Rh(CH$_{2}$CHCH$_{2}$)(CO)$_{2}$* decomposition to Rh(CH$_{2}$CHCH$_{2}$)(CO)* + CO* on an Si-terminated MnP-type RhSi(011) slab with axes labelled so that b < a < c by optB88-vdW//rev-vdW-DF2 (remark: the same calculation in rev-vdW-DF2 missed its lab check) => activation barrier relative to the adsorbed reactant 0.42 eV, transition-state level on the energy profile, with the gas-phase reactant as zero -2.31 eV
the reaction Zn(C2H5)* → Zn* + C2H5* on Ru(0001) by optB88-vdW//rev-vdW-DF2 (remark: the same calculation in rev-vdW-DF2 missed its lab check) => activation barrier relative to the adsorbed reactant 0.39 eV
CH$_{3}$CH$_{2}$CH$_{2}$(a) → CH$_{3}$CHCH$_{2}$(a) + H(a) on NiAl(110)-Al/Ni by optB88-vdW//rev-vdW-DF2 (remark: the same calculation in rev-vdW-DF2 missed its lab check) => activation barrier relative to the adsorbed reactant 0.73 eV
RhI$_{2}$(a) → RhI(a) + I(a) on RhAl(110)-Al/Rh by optB88-vdW//rev-vdW-DF2 (remark: the same calculation in rev-vdW-DF2 missed its lab check) => activation barrier relative to the adsorbed reactant 0.49 eV
the reaction Al(CH3CH(CH2)CH3)2(acac)* → Al(CH3CH(CH2)CH3)2* + acac* on Al-terminated θ-CuAl2(001), acac: acetylacetonate by r2SCAN+rVV10//rev-vdW-DF2 (remark: the same calculation in rev-vdW-DF2 missed its lab check; DFT didn't follow the whole path) => activation barrier relative to the adsorbed reactant 1.47 eV, transition-state level on the energy profile, with the gas-phase reactant as zero -0.57 eV
the reaction SiClF3* → SiF3* + Cl* on Ni/Si-terminated NiSi(111) by rev-vdW-DF2 (remark: this method missed its lab check) => activation barrier relative to the adsorbed reactant 0.49 eV, transition-state level on the energy profile, with the gas-phase reactant as zero 0.21 eV
the reaction SiIOCH(CH2N(CH3)2)(CH3)* → dmap* + SiI* on Ni-terminated δ-Ni2Si(100) (axes b < a < c), dmap: 1-dimethylamino-2-propoxide by r2SCAN+rVV10//rev-vdW-DF2 (remark: the same calculation in rev-vdW-DF2 missed its lab check; further bonds break past the saddle) => activation barrier relative to the adsorbed reactant 0.99 eV
RuHCl(CO)$_{3}$(ads) → RuCl(CO)$_{3}$(ads) + H(ads) on Al-terminated RuAl(100) by rev-vdW-DF2 (remark: this method missed its lab check; the barrier may be too low, as DFT didn't follow the whole path) => activation barrier relative to the adsorbed reactant 0.64 eV
reaction AlH(acac)* → Al(acac)* + H* on Rh(111), acac: acetylacetonate by RPBE//rev-vdW-DF2 => activation barrier relative to the adsorbed reactant 0.02 eV
SiHI(a) → SiI(a) + H(a) on CoSi(100)-Co/Si by optB88-vdW//rev-vdW-DF2 (remark: the same calculation in rev-vdW-DF2 missed its lab check; a bond is so stretched that an adsorbate may be little more than its pieces) => activation barrier relative to the adsorbed reactant 0.09 eV
the reaction CHNH2* → CHNH* + H* on Mo/N-terminated β-Mo2N(001) by r2SCAN+rVV10//rev-vdW-DF2 (remark: the same calculation in rev-vdW-DF2 missed its lab check) => activation barrier relative to the adsorbed reactant 0.81 eV
NH* → H* + N* on NH-precovered Mo(110) (7.1 NH/nm²), 1.12 nm² surface supercell by r2SCAN+rVV10//rev-vdW-DF2 (remark: the same calculation in rev-vdW-DF2 missed its lab check on clean surfaces' barriers; the layer rearranges into a higher form than its reference, and a lower one may exist; the layer has a lower arrangement that the search missed; the search may have missed a lower arrangement of the layer) => activation barrier relative to the adsorbed reactant 1.20 eV
SiHN(CH$_{3}$)$_{2}$* → N(CH$_{3}$)$_{2}$* + SiH* on Si-terminated NiSi$_{2}$(111) by rev-vdW-DF2 (remark: this method missed its lab check) => activation barrier relative to the adsorbed reactant 0.43 eV
BBB(a) → B2(a) + B(a) on CoAl(110)-Al/Co by rev-vdW-DF2 (remark: this method missed its lab check; the saddle has no imaginary mode on a rigid slab) => activation barrier relative to the adsorbed reactant 1.13 eV
Ti(N(CH$_{3}$)$_{2}$)(NH$_{3}$)(ad) → Ti(NH$_{3}$)(ad) + N(CH$_{3}$)$_{2}$(ad) on TiN(100) (N/Ti termination) by r2SCAN+rVV10//rev-vdW-DF2 (remark: the same calculation in rev-vdW-DF2 missed its lab check; only an estimate, as no saddle converged; the top lies below the separated reactants or products) => activation barrier relative to the adsorbed reactant 1.05 eV
the reaction cyclo[CH(SiI3)CHCHCHCH]* → cyclo[CH(SiI2)CHCHCHCH]* + I* on Si-terminated C54-TiSi2(111) by rev-vdW-DF2 (remark: this method missed its lab check; the barrier may be too low, as DFT didn't follow the whole path) => activation barrier relative to the adsorbed reactant 0.63 eV, transition-state level on the energy profile, with the gas-phase reactant as zero -0.35 eV
elementary step NH$_{2}$* → NH* + H* on the N-terminated (10-11) surface of ε-phase TaN by RPBE//rev-vdW-DF2 => activation barrier relative to the adsorbed reactant 1.10 eV
elementary step W(CH$_{3}$NCH$_{2}$)* → W* + CH$_{3}$NCH$_{2}$* on the Si-terminated (112) surface of the tetragonal polymorph of WSi$_{2}$ by RPBE//rev-vdW-DF2 (remark: an earlier saddle may be higher) => activation barrier relative to the adsorbed reactant 1.65 eV
formation of surface-bound C$_{6}$H$_{6}$ and H from adsorbed cyclo[CH$_{2}$CHCHCHCHCH] on Ir(211) by r2SCAN+rVV10//rev-vdW-DF2 (remark: the same calculation in rev-vdW-DF2 missed its lab check) => activation barrier relative to the adsorbed reactant 0.69 eV
scission of OSiO* into SiO* and O* on γ-TiAl(110) terminated by Al by rev-vdW-DF2 (remark: this method missed its lab check) => activation barrier relative to the adsorbed reactant 0.33 eV
Al(CH$_{3}$)F$_{2}$(ads) → Al(CH$_{3}$)F(ads) + F(ads) on Al-terminated Al$_{3}$Ti(110) by r2SCAN+rVV10//rev-vdW-DF2 (remark: the same calculation in rev-vdW-DF2 missed its lab check) => activation barrier relative to the adsorbed reactant 0.68 eV, transition-state level on the energy profile, with the gas-phase reactant as zero -1.43 eV
the reaction CH2CCH* → CHCCH* + H* on Co/Si-terminated CoSi2(110) by RPBE//rev-vdW-DF2 => activation barrier relative to the adsorbed reactant 1.21 eV
the reaction CH2NH* → CHNH* + H* on Pt(111) by optB88-vdW//rev-vdW-DF2 (remark: the same calculation in rev-vdW-DF2 missed its lab check) => activation barrier relative to the adsorbed reactant 0.74 eV, transition-state level on the energy profile, with the gas-phase reactant as zero -0.72 eV
HCl_ad → Cl_ad + H_ad on MoSi$_{2}$(10-11) (hexagonal, Si termination) by r2SCAN+rVV10//rev-vdW-DF2 (remark: the same calculation in rev-vdW-DF2 missed its lab check) => activation barrier relative to the adsorbed reactant 0.20 eV, transition-state level on the energy profile, with the gas-phase reactant as zero -0.06 eV
the reaction Ta(N(CH3)2)2* → Ta(CH3NCH2)(N(CH3)2)* + H* on Al-terminated Al3Ta(110) by RPBE//rev-vdW-DF2 (remark: the barrier may be too low, as DFT didn't follow the whole path) => activation barrier relative to the adsorbed reactant 0.37 eV
reaction Ir(EtCp)* → Ir* + (EtCp)* on Si-terminated IrSi(011) (axes b < a < c) by RPBE//rev-vdW-DF2 (remark: DFT didn't follow the whole path) => activation barrier relative to the adsorbed reactant 2.88 eV
CH3CH(CH2)CH3 ligand loss, Al(CH3CH(CH2)CH3)Cl2* → AlCl2* + CH3CH(CH2)CH3*, on the Al/Sc-terminated (111) face of Al3Sc by optB88-vdW//rev-vdW-DF2 (remark: the same calculation in rev-vdW-DF2 missed its lab check) => activation barrier relative to the adsorbed reactant 0.90 eV, transition-state level on the energy profile, with the gas-phase reactant as zero -1.08 eV
reaction Ru(CH3NC(CH3)NCH2)* → Ru* + CH3NC(CH3)NCH2* on Ru/Si-terminated CsCl-type RuSi(110) by rev-vdW-DF2 (remark: this method missed its lab check; the saddle is mainly another motion than the bond's breaking) => activation barrier relative to the adsorbed reactant 1.43 eV
the reaction OC(O)CFO* → CFC(O)O* + O* on Cu(111) by r2SCAN+rVV10//rev-vdW-DF2 (remark: the same calculation in rev-vdW-DF2 missed its lab check) => activation barrier relative to the adsorbed reactant 2.15 eV
NHNH(a) → NHN(a) + H(a) on HfN(100)-Hf/N by rev-vdW-DF2 (remark: this method missed its lab check; the program warned about an electronic state) => activation barrier relative to the adsorbed reactant 1.30 eV, transition-state level on the energy profile, with the gas-phase reactant as zero -1.77 eV
the reaction CH3NHCH2* → CH3NHCH* + H* on Co(0001) by optB88-vdW//rev-vdW-DF2 (remark: the same calculation in rev-vdW-DF2 missed its lab check) => activation barrier relative to the adsorbed reactant 0.56 eV
dissociative splitting of P2(ads) to 2 P(ads) over Si-terminated NbSi$_{2}$ (10-12) by RPBE//rev-vdW-DF2 (remark: the surface itself rearranges) => activation barrier relative to the adsorbed reactant 0.70 eV